DFT results

PBEsol on rescaled r2SCAN geometries predicts that cleavage fracture on a (111) plane decorated with Y_Al substitutional defects in Al (aluminum) in Fm$\bar{3}$m, #225 (yttrium sheet concentration 3.63/nm², equivalent to 1 in every 4 primitive planar cells, neutral supercell, split at an interlayer distance of 2.30 Å) (remark: the same calculation in r2SCAN missed its lab check) has a relaxed ΔW$_{sep}$ per Y atom (bulk-to-surface E$_{seg}$, negative if embrittling) of -0.15 eV and a relative change in relaxed work of separation with respect to the pure crystal of -4.5 %.